GdSi (Pnma, #62) | PBEsol+SOC | density of states N(E) averaged over approximately E<sub>F</sub> ± 0.2 eV 0.719 states/eV per atom | highest spin magnetic moment among all atomic sites 6.837 μ_B | highest atom-resolved orbital moment m<sub>L</sub> in absolute value 0.023 μ_B
LaPd6Te2 (I4mm), (100) surface, 6.2 Å film | PBEsol | density of states N(E) averaged over approximately E<sub>F</sub> ± 0.2 eV 0.576 states/eV per atom
Mo<sub>2</sub>WTa<sub>3</sub>, thin (100)-oriented layer, about 9 Å thick (on the ordered crystal's own axes), with Ru for the outermost Mo | HSE06 (remark: doubtful) | density of states N(E) averaged over approximately E<sub>F</sub> ± 0.2 eV 0.623 states/eV per atom
AlNiP (F-43m, #216), (110)-oriented surface, 7.7 Å film | PBEsol | density of states N(E) averaged over approximately E<sub>F</sub> ± 0.2 eV 0.228 states/eV per atom
La6GaSb2 (P-62m), (10-10) surface, 22.1 Å film | HISS | density of states N(E) averaged over approximately E<sub>F</sub> ± 0.2 eV 1.050 states/eV per atom
AlCoIrMg (F-43m, #216), (110)-oriented surface, 12.6 Å film | HSE06 | density of states N(E) averaged over approximately E<sub>F</sub> ± 0.2 eV 0.331 states/eV per atom | spin polarization P close to the Fermi level -16.16 % | highest spin magnetic moment among all atomic sites 1.867 μ_B
MoV<sub>2</sub>Te<sub>6</sub> (C2/m, #12) | LDA | density of states N(E) averaged over approximately E<sub>F</sub> ± 0.2 eV 0.441 states/eV per atom
AlCuDy (P-62m, #189) | TM | density of states N(E) averaged over approximately E<sub>F</sub> ± 0.2 eV 1.343 states/eV per atom | spin polarization P close to the Fermi level -55.69 % | highest spin magnetic moment among all atomic sites 4.660 μ_B